Computed values

LAK on r²SCAN geometries run on In-Ga-Zn oxide (amorphous, 4:2:3 metal atomic ratio), O atom (neighbours Ga at 1.92 Å (which has 3 O), Ga at 2.02 Å (5 O), In at 2.19 Å (6 O), In at 2.22 Å (6 O); 2.96 Å from the defect) at an O vacancy (charge +1; the missing O was bonded to 1 In, 1 Ga and 1 Zn; nearest metals Ga at 1.7 Å, Zn at 1.9 Å, In at 2.1 Å, In at 3.2 Å and Ga at 3.3 Å) (remark: a learned potential made the glass; this form is never the stable one in HSE06) finished: site-projected s spin magnetisation (PAW sphere) = 0.004 electrons, p-electron spin moment of the atom within its PAW sphere = 0.036 electrons
r²SCAN run on underdense amorphous InGaZnO4 of density 5.53 g/cm³, Zn atom (neighbours O at 1.91, 1.99 and 1.99 Å; nearest metal Zn at 2.79 Å; 2.22 Å from the defect) at an O vacancy (charge +1; the missing O was bonded to 3 In and 1 Zn; nearest metals In at 1.9 Å, Zn at 2.2 Å, In at 2.5 Å, In at 2.8 Å and In at 2.9 Å) (remark: a learned potential made the glass; this form is never the stable one in HSE06) finished: site-projected s spin magnetisation (PAW sphere) = 0.038 electrons, p-electron spin moment of the atom within its PAW sphere = 0.041 electrons, d spin density integrated over the atom's PAW sphere = 0.015 electrons
r²SCAN run on In-Ga-Zn oxide (amorphous, 2:3:1 metal atomic ratio), Ga atom (neighbours O at 1.81, 1.84 and 1.91 Å; nearest metal Ga at 3.04 Å; 1.77 Å from the defect) with the most spin in its sphere at an O vacancy (charge +1; the missing O was bonded to 1 In and 2 Ga; nearest metals Ga at 1.8 Å, Ga at 2.0 Å, In at 2.3 Å, Ga at 3.4 Å and Zn at 3.6 Å) (remark: a learned potential made the glass; this form is never the stable one in HSE06) finished: site-projected s spin magnetisation (PAW sphere) = 0.099 electrons, p-electron spin moment of the atom within its PAW sphere = 0.097 electrons, d spin density integrated over the atom's PAW sphere = 0.006 electrons
HSE06 on r²SCAN geometries run on amorphous In-Ga-Zn oxide (In:Ga:Zn = 1:3:6), Ga atom (neighbours O at 1.79, 1.86 and 1.86 Å; nearest metal Zn at 2.55 Å; 1.63 Å from the defect) with the most spin in its sphere at an O vacancy (charge +1; the missing O was bonded to 1 Ga and 2 Zn; nearest metals Ga at 1.6 Å, Zn at 1.7 Å, Zn at 2.6 Å, Ga at 3.0 Å and Zn at 3.7 Å) (remark: a learned potential made the glass; this form is never the stable one in HSE06) finished: site-projected s spin magnetisation (PAW sphere) = 0.057 electrons, p-electron spin moment of the atom within its PAW sphere = 0.105 electrons, d spin density integrated over the atom's PAW sphere = 0.017 electrons
r²SCAN run on In-Ga-Zn oxide (amorphous, 2:1:2 metal atomic ratio), In atom (neighbours O at 2.08, 2.13, 2.14, 2.14 and 2.16 Å; nearest metal Ga at 3.12 Å; 4.3 Å from the defect) at an O vacancy (charge +1; the missing O was bonded to 1 In and 2 Ga; nearest metals Ga at 1.6 Å, Ga at 2.0 Å, In at 2.5 Å, Zn at 3.4 Å and Zn at 3.5 Å) (remark: a learned potential made the glass; the structure isn't a minimum in HSE06; it may ionize in a larger cell; this form is never the stable one in HSE06) finished: site-projected s spin magnetisation (PAW sphere) = 0.003 electrons, p-electron spin moment of the atom within its PAW sphere = 0.001 electrons, d spin density integrated over the atom's PAW sphere = 0.000 electrons
LAK on r²SCAN geometries run on amorphous Ga-Zn-O with Ga:Zn = 1:1, Ga atom (neighbours O at 1.82, 1.83, 1.84 and 1.88 Å; H at 2.08 Å; nearest metal Zn at 2.87 Å; 2.0 Å from the defect) at an O vacancy holding two H (charge +1; as two H on metals; the missing O was bonded to 2 Ga and 1 Zn; nearest metals Ga at 2.0 Å, Zn at 2.0 Å, Ga at 2.4 Å, Zn at 3.1 Å and Ga at 3.2 Å) (remark: a learned potential made the glass; the structure isn't a minimum in HSE06; this form is never the stable one in HSE06) finished: site-projected s spin magnetisation (PAW sphere) = -0.003 electrons, p-electron spin moment of the atom within its PAW sphere = 0.001 electrons, d spin density integrated over the atom's PAW sphere = 0.011 electrons
HSE06 on r²SCAN geometries run on In-Ga-Zn oxide (amorphous, 2:1:1 metal atomic ratio), In atom (neighbours O at 2.11, 2.17, 2.17, 2.18 and 2.21 Å; nearest metal Ga at 3.11 Å; 2.64 Å from the defect) at an O vacancy holding one H (charge 0; as H on metal; the missing O was bonded to 3 In and 1 Zn; nearest metals Ga at 1.7 Å, In at 1.8 Å, In at 2.3 Å, Zn at 2.9 Å and In at 3.6 Å) (remark: a learned potential made the glass; this form is never the stable one in HSE06) finished: site-projected s spin magnetisation (PAW sphere) = 0.005 electrons, p-electron spin moment of the atom within its PAW sphere = 0.003 electrons, d spin density integrated over the atom's PAW sphere = 0.001 electrons
r²SCAN run on In-Ga-Zn oxide (amorphous, 1:4:1 metal atomic ratio), In atom (neighbours O at 2.05, 2.11, 2.12, 2.15 and 2.28 Å; nearest metal Ga at 3.01 Å; 2.59 Å from the defect) at an O vacancy (charge +1; the missing O was bonded to 3 In and 1 Ga; nearest metals Ga at 1.9 Å, In at 2.3 Å, In at 2.6 Å, In at 2.6 Å and Ga at 3.2 Å) (remark: a learned potential made the glass; this form is never the stable one in HSE06) finished: site-projected s spin magnetisation (PAW sphere) = 0.004 electrons, p-electron spin moment of the atom within its PAW sphere = 0.001 electrons, d spin density integrated over the atom's PAW sphere = 0.001 electrons
HSE06 on r²SCAN geometries run on In-Ga-Zn oxide (amorphous, 1:1:2 metal atomic ratio), O atom (neighbours Ga at 1.82 Å (which has 4 O), Ga at 1.85 Å (3 O), Zn at 1.97 Å (4 O); 3.39 Å from the defect) at an O vacancy (charge +1; the missing O was bonded to 2 Ga and 1 Zn; nearest metals Ga at 1.9 Å, Zn at 2.6 Å, Ga at 2.9 Å, Zn at 3.1 Å and Zn at 3.2 Å) (remark: a learned potential made the glass; this form is never the stable one in HSE06) finished: site-projected s spin magnetisation (PAW sphere) = 0.008 electrons, p-electron spin moment of the atom within its PAW sphere = 0.054 electrons
r²SCAN run on amorphous In-Ga-Zn oxide (In:Ga:Zn = 1:1:4), Ga atom (neighbours O at 1.87, 1.89, 1.91 and 1.94 Å; nearest metal Zn at 3.16 Å; 1.93 Å from the defect) at an O vacancy (charge +1; the missing O was bonded to 2 Ga and 2 Zn; nearest metals Ga at 1.8 Å, Ga at 1.9 Å, Zn at 2.5 Å, Zn at 2.7 Å and Zn at 3.3 Å) (remark: a learned potential made the glass; it may ionize in a larger cell; this form is never the stable one in HSE06) finished: site-projected s spin magnetisation (PAW sphere) = 0.008 electrons, p-electron spin moment of the atom within its PAW sphere = 0.007 electrons, d spin density integrated over the atom's PAW sphere = 0.004 electrons
HSE06 on r²SCAN geometries run on a-Ga2O3, O atom (neighbours Ga at 1.87 Å (which has 3 O), Ga at 1.88 Å (4 O), Ga at 1.89 Å (4 O); 3.4 Å from the defect) at an O vacancy holding one H (charge 0; as H on metal; the missing O was bonded to 3 Ga; nearest metals Ga at 1.7 Å, Ga at 1.9 Å, Ga at 2.5 Å, Ga at 3.3 Å and Ga at 3.3 Å) (remark: a learned potential made the glass; this form is never the stable one in HSE06) finished: site-projected s spin magnetisation (PAW sphere) = 0.010 electrons, p-electron spin moment of the atom within its PAW sphere = 0.050 electrons
HSE06 on r²SCAN geometries run on amorphous In-Ga-O with In:Ga = 1:1, O atom (neighbours Ga at 1.80 Å (which has 4 O), Ga at 2.08 Å (5 O), In at 2.14 Å (4 O); 3.62 Å from the defect) at an O vacancy holding one H (charge 0; as H on metal; the missing O was bonded to 2 In and 1 Ga; nearest metals Ga at 1.8 Å, In at 2.3 Å, In at 2.6 Å, In at 3.7 Å and In at 3.7 Å) (remark: a learned potential made the glass; it may ionize in a larger cell; this form is never the stable one in HSE06) finished: site-projected s spin magnetisation (PAW sphere) = 0.011 electrons, p-electron spin moment of the atom within its PAW sphere = 0.070 electrons
r²SCAN run on In-Ga-Zn oxide (amorphous, 3:1:1 metal atomic ratio), O atom (neighbours In at 2.01 Å (which has 5 O), In at 2.04 Å (3 O), In at 2.11 Å (6 O); 2.74 Å from the defect) at an O vacancy holding one H (charge 0; as H on metal; the missing O was bonded to 4 In; nearest metals In at 2.1 Å, In at 2.1 Å, In at 2.6 Å, In at 2.6 Å and In at 2.9 Å) (remark: a learned potential made the glass; it may ionize in a larger cell; this form is never the stable one in HSE06) finished: site-projected s spin magnetisation (PAW sphere) = 0.003 electrons, p-electron spin moment of the atom within its PAW sphere = 0.063 electrons
HSE06 on r²SCAN geometries run on amorphous Ga-Zn-O with Ga:Zn = 1:5, O atom (neighbours Zn at 1.91 Å (which has 3 O), Zn at 1.98 Å (4 O), Zn at 1.99 Å (4 O), Zn at 2.05 Å (4 O); 2.8 Å from the defect) at an O vacancy (charge +1; the missing O was bonded to 1 Ga and 2 Zn; nearest metals Ga at 1.7 Å, Zn at 1.9 Å, Zn at 2.0 Å, Ga at 3.1 Å and Zn at 3.2 Å) (remark: a learned potential made the glass; this form is never the stable one in HSE06) finished: site-projected s spin magnetisation (PAW sphere) = 0.004 electrons, p-electron spin moment of the atom within its PAW sphere = 0.053 electrons
r²SCAN run on In-Ga-Zn oxide (amorphous, 5:1:6 metal atomic ratio), In atom (neighbours O at 2.01, 2.08, 2.19, 2.22 and 2.40 Å; nearest metal In at 3.11 Å; 6.75 Å from the defect) at an O vacancy (charge +1; the missing O was bonded to 2 In and 2 Zn; nearest metals In at 1.7 Å, In at 2.1 Å, Zn at 2.4 Å, Zn at 2.7 Å and Zn at 2.9 Å) (remark: a learned potential made the glass; it may ionize in a larger cell; this form is never the stable one in HSE06) finished: site-projected s spin magnetisation (PAW sphere) = 0.001 electrons, p-electron spin moment of the atom within its PAW sphere = 0.000 electrons, d spin density integrated over the atom's PAW sphere = 0.000 electrons
HSE06 on r²SCAN geometries run on amorphous In-Zn-O with In:Zn = 1:2, Zn atom (neighbours O at 1.96, 1.99, 2.03, 2.11 and 2.20 Å; H at 2.16 Å; nearest metal In at 2.94 Å; 2.16 Å from the defect) at interstitial H (charge 0; as H on metal; nearest metals Zn at 2.2 Å, In at 2.5 Å, In at 2.6 Å, In at 2.9 Å and Zn at 3.0 Å) (remark: a learned potential made the glass; the structure isn't a minimum in HSE06; this form is never the stable one in HSE06) finished: site-projected s spin magnetisation (PAW sphere) = -0.005 electrons, p-electron spin moment of the atom within its PAW sphere = -0.003 electrons, d spin density integrated over the atom's PAW sphere = 0.016 electrons